Calculations on a surface Rh atom (bonded to H and 9 Rh; level with the adsorbate-free surface's top heavy atom; one of 4 alike) beside reacted H2S (split into S (on Rh) and 2 × H (on Rh)) on bare Rh(111) (coverage 1.01 per nm²) with r2SCAN on r2SCAN+rVV10 geometries (remark: other products may be lower) yield a Bader charge of Rh (ground state) of 0.00 e and a Bader charge of Rh (with the core hole, counting its charge) of -0.12 e.